DFT results

When a nanosheet of silver gold chloride AgAuCl4 is calculated with HSE06 hybrid DFT, the calculated widest band gap in the vicinity of the Fermi level is 2.383 eV and the calculated energy of the lowest unoccupied state relative to the highest occupied state is 2.383 eV. We ran HSE06 hybrid DFT on trigonal silver indium gallium oxide Ag2InGaO4 in P-3m1, no. 164 and found that its calculated widest band gap in the vicinity of the Fermi level is 1.781 eV and its calculated energy of the lowest unoccupied state relative to the highest occupied state is 1.781 eV.